transition-state theory on rev-vdW-DF2//r2SCAN+rVV10 run on methylated a-SiO2 representing SiOCH, with surface densities of 2.8 nm⁻² for Si-CH3 and 1.4 nm⁻² for OH, MoCl5 adsorbed on a full inhibitor layer of acetic acid (bound by AcOH + OH* → C2H3O2* + H2O; 0.7 per nm²), 1.45 nm² cell, gas at 10 Pa (remark: not checked against measurements; one patch of a glass that a learned potential made; the slab may have a lower form; with estimated vibrations) finished: log10 of the equilibrium fractional coverage by the intact molecule, ignoring reactions (400 °C) = -10.2
HSE06 on r2SCAN geometries run on a-In-Ga-O (cation ratio In:Ga = 1:5), O atom (bonded to 3 Ga; 2.87 Å from the defect) at an O vacancy (charge 0; the missing O was bonded to 4 Ga; nearest metals Ga at 1.3 Å, Ga at 1.6 Å, Ga at 2.3 Å, Ga at 2.3 Å and Ga at 3.4 Å) (remark: such values missed their lab check; a learned potential made the glass) finished: quadrupole coupling C_Q of ¹⁷O = 5.07 MHz
rev-vdW-DF2 run on the reaction SiH2N(CH3)2* → N(CH3)2* + SiH2* on Si-terminated HfSi(210) (axes b < c < a) (remark: this method missed its lab check) finished: activation barrier from the adsorbed reactant = 0.85 eV
RPBE//rev-vdW-DF2 run on surface reaction CH3CNCH3* + O* ⟶ CH3NCCH2* + OH* on the Ru(10-11) slab (remark: not checked against measurements) finished: reaction energy (each species adsorbed separately) = 0.47 eV
r2SCAN+rVV10 run on rutile TiO2 with 4 Ti replaced by Sn in a supercell of 8 formula units, one quasi-random cell, stress-free, space group Cm (remark: not checked against measurements) finished: mean bond length of Ti = 1.961 Å, shortest bond of Ti = 1.897 Å, effective coordination number of Ti = 5.8, largest displacement of Ti from its ideal site = 0.15 Å, mean bond length of Sn = 2.051 Å, shortest bond of Sn = 2.027 Å
r2SCAN ΔSCF on r2SCAN+rVV10 geometries run on adsorbate-free Mo (110) facet, C atom (bonded to 3 H and N; one of 3 alike) of intact adsorbed NMe3, coverage 0.89 per nm² (remark: not checked against measurements) finished: core-level C 1s binding-energy shift (relative to C bonded to 3 H and N in gaseous NMe3, after adding the adsorbate-free surface's work function) = -0.82 eV, initial-state part of the C 1s shift (relative to C bonded to 3 H and N in gaseous NMe3, after adding the adsorbate-free surface's work function) = 1.77 eV, final-state (screening) part of the C 1s shift (relative to C bonded to 3 H and N in gaseous NMe3, after adding the adsorbate-free surface's work function) = -2.59 eV
LAK on r2SCAN geometries run on a-In-Zn-O (cation ratio In:Zn = 1:1), O atom (bonded to 3 In and 1 Zn; 3.88 Å from the defect) at interstitial H (charge +1; as a hydroxyl; nearest metals Zn at 2.3 Å, Zn at 2.5 Å, In at 2.6 Å, Zn at 2.9 Å and In at 2.9 Å) (remark: such values missed their lab check; a learned potential made the glass) finished: quadrupole coupling C_Q of ¹⁷O = -2.36 MHz
RPBE//rev-vdW-DF2 run on an adlayer of Me-amd on Ru/Si-terminated CsCl-type RuSi(110), 1.7 nm² cell, Me-amd: N,N'-dimethylacetamidinate (remark: not checked against measurements) finished: mean formation energy per adsorbate (0.6 per nm², against CH4(g), NH3(g) and H2(g)) = 5.04 eV, mean formation energy per adsorbate (1.2 per nm², against CH4(g), NH3(g) and H2(g)) = 5.24 eV, mean formation energy per adsorbate (1.8 per nm², against CH4(g), NH3(g) and H2(g)) = 5.31 eV, mean formation energy per adsorbate (2.4 per nm², against CH4(g), NH3(g) and H2(g)) = 5.39 eV, mean formation energy per adsorbate (2.9 per nm², against CH4(g), NH3(g) and H2(g)) = 5.56 eV, mean formation energy per adsorbate (3.5 per nm², against CH4(g), NH3(g) and H2(g)) = 5.84 eV
PBEsol on r2SCAN geometries run on TiSi2 (Fddd), Fe substituting for Ti at the (001) stacking fault, with a shift of 1/4[110], axes b < a < c (remark: not checked against measurements; this method finds another magnetic state) finished: segregation energy (on the site nearest the fault plane, negative if bound) = -0.087 eV, segregation energy (on the lowest site near the fault, negative if bound) = -0.120 eV
harmonic transition-state theory on r2SCAN+rVV10//rev-vdW-DF2 run on the reaction Cu(dmap)* → Cu* + dmap* on Al-terminated θ-CuAl2(001), dmap: 1-dimethylamino-2-propoxide (remark: the same calculation in rev-vdW-DF2 missed its lab check on barriers; the saddle has no imaginary mode on a rigid slab; the surface itself rearranges) finished: log10 of the forward rate constant in s⁻¹ (200 °C) = 8.6, log10 of the forward rate constant in s⁻¹ (300 °C) = 9.3, log10 of the forward rate constant in s⁻¹ (400 °C) = 9.8
PBE0-D3(BJ)/SMD//B3LYP-D4 run on aqueous cleavage of the Si-O bond of Si(OH)2-O in the ring Si(OH)2O(Si(OH)2O) (a cluster model of strained SiO2) by HF with H3O⁺, 3 further explicit waters, etchant at 1 mol/L, its parts already together, an alternative to the lowest path found, associative path (remark: this method missed its lab check) finished: Gibbs energy barrier at 25 °C (largest rise from the reactants or any minimum reached first) = 35.1 kJ/mol
HSE06 on r2SCAN+rVV10 geometries run on free-standing ZrO2 slab (parent phase: polar orthorhombic Pca21, orientation: (001), cation layers: 6), polar axis c, with 2 H2O taken up on each face per 27 Å² cell, faces named by its polarization as cut (remark: the same calculation in r2SCAN+rVV10 missed its lab check; the film left that phase as it relaxed, and what it became depends on the search; rough, as the bare film leaves this phase) finished: energy change from the bare film (per H2O taken up, negative if favorable) = -1.349 eV
DD-RSH-CAM run on Pb2ZrTiO6 (R3m), interstitial As finished: distance from the As atom to its nearest neighbour, O (charge +5) = 1.77 Å, distance from the As atom to its nearest neighbour, O (charge +3) = 1.75 Å, distance from the As atom to its nearest neighbour, O (charge +2) = 1.79 Å
r2SCAN-D4//ωB97X-D3(BJ) run on the gas-phase dissociation TiCp(NMe2) → Ti(NMe2) + Cp (remark: not checked against measurements; a ground state's spin is unsure) finished: bond dissociation energy at 0 K = 4.20 eV
ωB97X-D3(BJ) run on the gas-phase protolysis ScCl3 + CH3OH → Sc(CH3O)Cl2 + HCl finished: Sc-Cl distance (reacting bond in the first reactant) = 2.27 Å, Sc-Cl Mayer bond order (reacting bond in the first reactant) = 1.09, Hirshfeld charge on the Sc in the first reactant = 0.70 e, H-O distance (reacting bond in the second reactant) = 0.96 Å, H-O Mayer bond order (reacting bond in the second reactant) = 0.98
RPBE//r2SCAN+rVV10 run on pristine NiAl(110), bis(cyclopentadienyl)ruthenium adsorbed, 0.92 nm² cell (remark: not checked against measurements) finished: molecular adsorption energy (negative if bound) = 0.23 eV
ωB97M-V//PBE0-D3(BJ) run on the gas-phase reaction SnH3(SMe) → SnH2 + MeSH (remark: not checked against measurements) finished: reaction enthalpy at 298 K = 125.5 kJ/mol, Gibbs energy of reaction at 298 K and 1 bar = 82 kJ/mol, Gibbs energy of reaction at 500 K and 1 bar = 52 kJ/mol, Gibbs energy of reaction at 700 K and 1 bar = 22 kJ/mol
B2GP-PLYP-D3(BJ)//ωB97X-D3(BJ) run on the gas-phase dissociation NBr2 → NBr + Br (remark: not checked against measurements) finished: bond dissociation energy at 0 K = 1.51 eV
r2SCAN+rVV10 run on bare amorphous HfO2 surface, HfCl4 adsorbed, 1.19 nm² cell (remark: one patch of a glass that a learned potential made; the adsorbed molecule has a nearly broken bond) finished: shortest distance from the molecule's Hf to the surface's O = 2.04 Å, shortest distance from the molecule's Cl to the surface's Hf = 2.45 Å, elongation of the molecule's most stretched Hf-Cl bond on adsorption = 22 %, net Bader charge of the adsorbed molecule = -0.10 e
r²SCAN run on a-Ga-Zn-O (cation ratio Ga:Zn = 1:2), O atom (bonded to 2 Ga and 1 Zn; 2.86 Å from the defect) at an O vacancy (charge +2; the missing O was bonded to 1 Ga and 3 Zn; nearest metals Ga at 2.1 Å, Zn at 2.2 Å, Zn at 2.4 Å, Zn at 3.1 Å and Zn at 3.1 Å) (remark: not checked against measurements; a learned potential made the glass; without the cell's charged background, about 0.2 eV higher per unit of positive charge; with the core hole its sign may differ) finished: initial-state O 1s binding-energy shift (relative to its element's mean in the defect-free film) = 0.49 eV, initial-state O 1s binding-energy shift (relative to the same atom without the defect) = 0.40 eV
HSE06 on r2SCAN+rVV10 geometries run on monoclinic (P21/c) HfO2 with La on 3.12% of the cation sites and Nb on 3.12% of the cation sites, stress-free, one quasi-random Hf30LaNbO64 cell (remark: not checked against measurements) finished: highest filled level relative to the polar Pca21 phase's (aligned at the anions) = -0.01 eV, lowest empty level relative to the polar Pca21 phase's (aligned at the anions) = -0.08 eV
CCSD(T)//ωB97X-D3(BJ) run on SH⁺ + Zr(SH) + 2e⁻ fragmentation channel of gas-phase Zr(SH)2 under electron impact (remark: not checked against measurements; a ground state's spin is unsure) finished: thermochemical threshold energy at 0 K = 14.54 eV
scalar-relativistic LDA run on isolated neutral Al–Rb diatomic system, lowest electronic state found, relative to the separate atoms (remark: not checked against measurements) finished: interaction energy (1.1 Å apart) = 71.62 eV, interaction energy (1.2 Å apart) = 49.80 eV, interaction energy (1.3 Å apart) = 34.50 eV, interaction energy (1.4 Å apart) = 23.93 eV, interaction energy (1.5 Å apart) = 16.70 eV, interaction energy (1.6 Å apart) = 11.76 eV
r2SCAN+rVV10 run on clean Si(001)-2×1, gain peak (mostly the antisymmetric B-H stretch of BH2 bonded to Ge) in the infrared difference spectrum (after less before, reacting groups only, field normal to the surface, 20 cm-1 line width) of the step BH3(g) → BH2* + H* (at neighbouring atoms of two dimers in one row (bare Si and bare Ge)), 2.4 nm² cell (remark: not checked against measurements; this method's intensities are noisy on Si and Ge, and weak ones by twofold or more; the product may have lower forms) finished: infrared intensity gained (per cell, as that of one line of the same height) = 3.5 km/mol